Computed values

Compound, Symmetry, Functional, net spin moment [μB per atom]
LuRu3B2, P6/mmm, r2SCAN, 0.00
trigonal SrHgCdF₆, P3m1, r2SCAN, 0.00